Calculated properties

Li2RhGa (F-43m), neutral Li vacancy (next to 4 Ga and 4 Li), 32-atom cell, from the pure elements by DFT (PBE) (remark: doubtful: it includes the strain energy of another functional's geometry) → defect formation energy 0.99 eV
Ga2CuAgO4 (P-6m2, no. 187), neutral point defect V_{Ga}, relative to the pure elements, supercell of 32 atoms by PET-OMat-S (machine-learned potential) → defect formation energy 7.08 eV
Ga4Al4P7As (P3m1), neutral Al vacancy (site 2 of 4), 48-atom cell, from the pure elements by MACE-MPA-0 (machine-learned potential) → defect formation energy 4.04 eV
ordered Ge0.125Si0.875 (R3m, no. 160), neutral point defect H_{i}, 32-atom supercell under +1% (0001) biaxial strain ({111} of the parent cubic lattice), pure-element chemical potentials by SevenNet-0 (machine-learned potential) → defect formation energy 0.77 eV
B4NP3 (Pmm2), neutral P vacancy (site 2 of 2), 32-atom cell, from the pure elements by SevenNet-0 (machine-learned potential) → defect formation energy 2.93 eV
GeSiO4 (Cmmm), neutral Ge vacancy, 24-atom cell, from the pure elements by AM05 (remark: doubtful: it includes the strain energy of another functional's geometry) → defect formation energy 10.11 eV
Ge3Si2 (Cm), neutral Si vacancy (site 2 of 4), 30-atom cell, Si-rich by AM05 (remark: doubtful: it includes the strain energy of another functional's geometry) → defect formation energy 2.40 eV
2H-WSe2, neutral point defect V_{W}, supercell size: 24 atoms, chemical potential limit: W-rich by rVV10 → defect formation energy 4.07 eV
Hf2PtNiGe2 (P-4m2), neutral Ni-on-Pt antisite, 24-atom cell, from the pure elements by TPSS (remark: doubtful: it includes the strain energy of another functional's geometry) → defect formation energy 0.58 eV
SnZrBa2O6 (Fm-3m, no. 225), neutral point defect V_{Zr}, relative to the pure elements, supercell of 40 atoms by SevenNet-0 (machine-learned potential) → defect formation energy 15.01 eV
CoRu2Mo (P4/mmm, no. 123), neutral point defect V_{Mo}, relative to the pure elements, supercell of 32 atoms by SCAN (remark: doubtful: it includes the strain energy of another functional's geometry) → defect formation energy 3.51 eV
Ag10SbPS8 (Cm, no. 8), neutral point defect Cu_{i}, relative to the pure elements, supercell of 40 atoms by PW91 (remark: doubtful: it includes the strain energy of another functional's geometry) → defect formation energy 1.02 eV